{"formula": "clean GaAs(110)", "case": "reaction AsH2C(CH3)3(g) → AsHC(CH3)3* + H* (dissociative adsorption; AsHC(CH3)3 goes to the Ga atom and H to the As atom) at two bonded surface atoms (bare Ga and bare As), 1.35 nm² cell", "xc": "ωB97M-V//r2SCAN+rVV10", "remark": "not checked against measurements", "adsorption energy before reaction (negative if bound) [eV]": -1.05, "ΔE_rxn from the separated reactants to the product [eV]": -0.85}
{"formula": "H-terminated Ge(110) (one H per surface Ge atom)", "case": "etch step (*Ge)(*GeH)2GeBr + HF(g) → (*Ge)(*GeH)GeBrF + *GeH2 (HF breaking the Ge-Ge chain bond), 1.36 nm² cell", "xc": "HSE06-D3(BJ)//r2SCAN+rVV10", "remark": "not checked against measurements", "reactant adsorption energy (negative if bound) [eV]": -0.26, "reaction energy ΔEr (product relative to isolated reactants) [eV]": 1.19, "ΔEr for the best of the sites examined (separated reactants to product) [eV]": 1.10}
{"formula": "hydroxylated wurtzite ZnO(0001), with 5.6 bridging OH per nm²", "case": "reaction O-H* + Zn(iPr)2 → O-Zn(iPr)* + C3H8 (first ligand exchange), 1.08 nm² cell", "xc": "rev-vdW-DF2//r2SCAN+rVV10", "remark": "not checked against measurements; the polar slab has an unscreened field", "adsorption energy before reaction (negative if bound) [eV]": -0.93, "reaction energy from separated reactants to separated products [eV]": -1.49, "reaction energy from separated reactants to adsorbed products, before desorption [eV]": -1.83, "desorption energy E_des (gaseous product) [eV]": 0.34}
{"formula": "a-SiO₂ with 4.1 F/nm²", "case": "ligand transfer F* + SnCl4 → Cl* + SnFCl3, which hands Cl to a top Si atom (originally bonded to 3 O and 1 F), 1.45 nm² cell", "xc": "ωB97M-V//r2SCAN+rVV10", "remark": "not checked against measurements; one patch of a glass that a learned potential made; the surface is metastable, as it has a lower form", "adsorption energy before reaction (negative if bound) [eV]": -0.64, "reaction energy from the separated reactants to the separated products [eV]": 0.90, "reaction energy from the separated reactants to the adsorbed products, before desorption [eV]": 0.52, "desorption energy of the product molecule [eV]": 0.38}
{"formula": "α-AlF₃ (011̄2) surface with one additional AlF₃ unit on it", "case": "ligand transfer F* + Al(CH3)3 → CH3* + AlF(CH3)2, which hands CH3 to the added Al atom (originally bonded to 5 F; already with 2 CH3 in place of as many F), 1.92 nm² cell", "xc": "rev-vdW-DF2//r2SCAN+rVV10", "remark": "not checked against measurements", "adsorption energy before reaction (negative if bound) [eV]": -1.69, "energy of the separated products relative to the separated reactants, in the most stable surface configuration found [eV]": 0.74}
{"formula": "OH/NH-terminated β-Si₃N₄(0001) (6.0 OH/nm², 6.0 NH/nm²)", "case": "etch step (*N)Si(OH)3 + H2O(g) → *NH + Si(OH)4(g) (H2O breaking the last Si-N back bond, with a neighbouring group of the surface as the proton's relay; once the site has reacted with 2 H2O), 1.50 nm² cell", "xc": "rev-vdW-DF2//r2SCAN+rVV10", "remark": "not checked against measurements; the reference surface relaxed to a lower form; the surface is metastable, as it has a lower form", "reactant adsorption energy (negative if bound) [eV]": -0.62, "reaction energy from separated reactants to separated products [eV]": 0.30, "ΔEr for the most favorable site identified (isolated reactants → isolated products) [eV]": -0.02, "reaction energy from separated reactants to adsorbed products [eV]": -0.69}
{"formula": "bare TiO₂(110) (rutile)", "case": "reaction NH3 → NH2* + H* (dissociative adsorption), 1.15 nm² cell", "xc": "HSE06-D3(BJ)//r2SCAN+rVV10", "remark": "not checked against measurements; sensitive to the slab's thickness", "adsorption energy before reaction (negative if bound) [eV]": -1.42, "ΔE_rxn from the separated reactants to the product [eV]": -0.72}
{"formula": "bare Pt(111) facet", "case": "reaction O2 → O* + O* (dissociative adsorption), 1.07 nm² cell", "xc": "rev-vdW-DF2//r2SCAN+rVV10", "remark": "not checked against measurements; its electronic state is in doubt", "adsorption energy before reaction (negative if bound) [eV]": -0.72, "ΔE_rxn from the separated reactants to the product [eV]": -0.74, "energy of reaction from isolated reactants to product, at the best site identified [eV]": -2.26}
{"formula": "H-terminated Si(111) (one H per surface Si atom)", "case": "etch step (*Si)3SiI + HI(g) → (*Si)2SiI2 + *SiH (HI breaking the Si-Si back bond), 1.15 nm² cell", "xc": "RPBE//r2SCAN+rVV10", "remark": "not checked against measurements", "reactant adsorption energy (negative if bound) [eV]": 0.06, "reaction energy ΔEr (product relative to isolated reactants) [eV]": 1.33}
{"formula": "β-ZrF₄ (100) surface", "case": "ligand transfer F* + GaCl3 → Cl* + GaFCl2, which hands Cl to a top Zr atom (originally bonded to 6 F), 1.54 nm² cell", "xc": "ωB97M-V//r2SCAN+rVV10", "remark": "not checked against measurements", "adsorption energy before reaction (negative if bound) [eV]": -1.29, "reaction energy from the separated reactants to the separated products [eV]": 0.64, "reaction energy from the separated reactants to the adsorbed products, before desorption [eV]": -0.89, "desorption energy of the product molecule [eV]": 1.54}
{"formula": "hydroxylated α-Al₂O₃ substrate, (0001) face, bridging OH site density 15.3 nm⁻²", "case": "reaction O-AlMe(OiPr)* + O3 → O-Al(OiPr)(CH2-OOOH)* (oxidant's insertion; following O-H* + AlMe2(OiPr) → O-AlMe(OiPr)* + CH4; the grafted Al is bonded to one O and one OH of the surface), 1.37 nm² cell", "xc": "rev-vdW-DF2//r2SCAN+rVV10", "remark": "not checked against measurements; an electron probably moves on adsorption; its electronic state is in doubt; the surface has already gained unpaired spins", "adsorption energy before reaction (negative if bound) [eV]": -0.72}
{"formula": "hydroxylated hexagonal La₂O₃(0001) surface with 10.0 OH/nm²", "case": "reaction O-H* + LaCp3 → O-La(C5H5)2* + CpH (first ligand exchange), 1.20 nm² cell", "xc": "ωB97M-V//r2SCAN+rVV10", "remark": "not checked against measurements", "adsorption energy before reaction (negative if bound) [eV]": -2.17, "reaction energy from separated reactants to separated products [eV]": -0.86, "energy of the separated products relative to the separated reactants, at the best site found [eV]": -1.22, "reaction energy from separated reactants to adsorbed products, before desorption [eV]": -1.57, "desorption energy E_des (gaseous product) [eV]": 0.71}
{"formula": "otherwise H-saturated Ge(001)(2×1)", "case": "reaction Si2H6(g) → SiH3* + SiH3* (dissociative adsorption; SiH3 goes to the Ge atom and SiH3 to the Ga atom) at the two atoms of one dimer (bare Ge and bare Ga), 2.56 nm² cell", "xc": "HSE06-D3(BJ)//r2SCAN+rVV10", "remark": "not checked against measurements", "adsorption energy before reaction (negative if bound) [eV]": -0.59}
{"formula": "H-covered InN(000-1)", "case": "reaction Ga(CH3)3(g) + H* → Ga(CH3)2* + CH4(g) (exchange with a surface group; the molecule's C atom bonds to the surface group's H atom, and the rest of the molecule stays on the surface) at a surface N atom, H on three top atoms in four, 1.30 nm² cell", "xc": "RPBE//r2SCAN+rVV10", "remark": "not checked against measurements", "adsorption energy before reaction (negative if bound) [eV]": -0.50, "reaction energy from separated reactants to separated products [eV]": -0.17, "reaction energy from separated reactants to adsorbed products, before desorption [eV]": -0.08, "desorption energy E_des (gaseous product) [eV]": -0.10}
{"formula": "monoclinic ZrO₂(1̄11) with a hydroxylated surface: terminal OH 2.3 nm⁻², bridging OH 2.3 nm⁻², H₂O 2.3 nm⁻²", "case": "reaction O-H* + Ti(OiPr)4 → O-Ti(OiPr)3* + iPrOH (first ligand exchange), 1.33 nm² cell", "xc": "ωB97M-V//r2SCAN+rVV10", "remark": "not checked against measurements", "adsorption energy before reaction (negative if bound) [eV]": -2.75, "reaction energy from separated reactants to separated products [eV]": -1.03, "energy of the separated products relative to the separated reactants, at the best site found [eV]": -2.36, "reaction energy from separated reactants to adsorbed products, before desorption [eV]": -1.98, "desorption energy E_des (gaseous product) [eV]": 0.95}
{"formula": "(011̄2) surface of InF₃", "case": "ligand transfer F* + SnCl4 → Cl* + SnFCl3, which hands Cl to a top In atom (originally bonded to 6 F), 1.17 nm² cell", "xc": "rev-vdW-DF2//r2SCAN+rVV10", "remark": "not checked against measurements", "adsorption energy before reaction (negative if bound) [eV]": -1.20, "reaction energy from the separated reactants to the separated products [eV]": -0.02, "reaction energy from the separated reactants to the adsorbed products, before desorption [eV]": -0.37, "desorption energy of the product molecule [eV]": 0.36}